monoclinic Ti8PdSn2 [No. 12] | r2SCAN meta-GGA | mean Bader charge on titanium atoms 0.58 e | mean Bader charge on palladium atoms -1.66 e | mean Bader charge on tin atoms -1.51 e